Calculated properties

diamond cubic Si (Fd-3m), Au on Si's site, in its lowest form at each charge
functional: DFT-HSE06
remark: the spin is unsure
(+/0) donor level above the valence band: 0.32 eV
pressure coefficient of ε(+1/0) − EV: 0 meV/GPa
pressure derivative of the (+1/0) level depth below the conduction-band minimum: -18 meV/GPa
lab value: Si (Fd-3m): defect level above the valence band 0.35 eV (for Au, deep donor)

theta-Al2O3, hydrogen interstitial defect, charge 0, spin 1/2, about Cs symmetry, nucleus: Al with 6 O at 1.83 to 2.01 Å, 4.29 Å from the atom with the most spin
functional: DFT-HSE06
remark: this charge is never the stable one; the isotropic part lacks core polarization
a_iso(²⁷Al): 18.4 MHz
²⁷Al anisotropic hyperfine constant b (A∥ = a + 2b): 1.43 MHz